GGA-PBEsol run on Sc2CoSiGe [C2/m] finished: density of electronic states g(E) within roughly 0.2 eV on either side of the Fermi level = 0.636 states/eV per atom
TASK run on Ti2GeO6 [P42/mnm] finished: calculated energy band gap = 2.30 eV
r²SCAN+rVV10 run on VCoGe [Pnma], (010) slab, 5.5 Å slab (remark: doubtful: it includes the strain energy of another functional's geometry) finished: specific surface energy = 2.42 J m-2
vdW-DF-cx run on Y2Ge5 [Pmmn] finished: density of electronic states g(E) within roughly 0.4 eV on either side of the Fermi level = 0.390 states/eV per atom
r²SCAN+D3(BJ)-ATM run on Li2HfCl6 [R-3], isolated sheet, 2L finished: IP = 8.51 eV
HSE06 hybrid DFT run on Mg2CdSe3 [Cc], (010) surface, 6.3 Å film finished: calculated energy band gap = 3.16 eV
PET-MAD-S 1.6 (machine-learned potential) run on Mg4Ta3TiN8 [R-3m], Va_Mg (q = 0) (site 2 of 2), relative to the pure elements, supercell of 32 atoms finished: ΔEf = 2.04 eV
GLLB-SC run on HfPtS3Se [Pm] finished: effective mass of electrons = 0.47 m_e
GGA-PBEsol run on MAX-phase Mo2GaC, (10-10) slab, 7.9 Å slab finished: specific surface energy = 2.85 J m-2
BEEF-vdW run on Y2HfP3 [C2/m] finished: density of electronic states g(E) within roughly 0.4 eV on either side of the Fermi level = 0.264 states/eV per atom
SCAN run on MnSn2SbO8 [Cmmm], Sb_Sn (q = 0), relative to the pure elements, supercell of 24 atoms (remark: doubtful: it includes the strain energy of another functional's geometry) finished: ΔEf = 1.32 eV
r²SCAN+SOC run on Ta2W3Mo4 [P-3m1], (11-20) slab, 8.9 Å slab (remark: doubtful: it includes the strain energy of another functional's geometry) finished: specific surface energy = 3.21 J m-2
PET-MAD-S 1.6 (machine-learned potential) run on B2 FeSi, Sb_Si, 1 out of 16 finished: ΔE_sub = 3.65 eV
r2SCAN meta-GGA run on Cu2In2Te3S [C2] finished: mean atomic volume = 27.8 Å³/atom
PET-OMat-S (machine-learned potential) run on TiWCoRu5Al4 [Pmm2] finished: formation enthalpy = -0.58 eV per atom
HSE06 hybrid DFT run on Li2RhO2F [P-3m1], neutral Rh vacancy, 54-atom cell finished: calculated largest Eg near the Fermi energy = 2.133 eV, calculated energy separation between the highest filled and lowest empty states = 1.026 eV, net spin magnetic moment per cell = 3 μ_B, maximum site-projected spin moment = 0.262 μ_B
GAM run on BiInSe3 [Pnma], (001) surface, 13.5 Å film (remark: doubtful: it includes the strain energy of another functional's geometry) finished: specific surface energy = 0.04 J m-2
r2SCAN meta-GGA run on Sr2NiPoO6 [C2/m], Se substituting for O (5-fold site), 1 in 18 finished: ΔE_sub = 3.60 eV
DFT-LDA run on LiAlSe2 [I-42d], (110) slab, 4.1 Å slab finished: specific surface energy = 0.35 J m-2
DFT-LDA run on TaSn3S4Se4 [Pm], isolated sheet, 2L finished: electron work function = 5.75 eV
r2SCAN meta-GGA run on VIrCoGa [F-43m], neutral Ir vacancy, 32-atom cell finished: avg. 1NN radial relaxation around the defect (+ outward, − inward) = -0.160 Å, maximum host-atom displacement Δr_max = 0.261 Å
MS-B86bl run on Pb2CdSeTe2 [P-3m1], Cd_Pb (q = 0), relative to the pure elements, supercell of 24 atoms (remark: doubtful: it includes the strain energy of another functional's geometry) finished: ΔEf = 0.29 eV
HSE06 hybrid DFT run on CuSn4 [P4/nbm] (remark: doubtful: it includes the strain energy of another functional's geometry) finished: formation enthalpy = 0.09 eV per atom
r2SCAN meta-GGA run on CaSc4Zn5 [P4/mmm], (101) slab, 9.9 Å slab finished: electron work function = 3.49 eV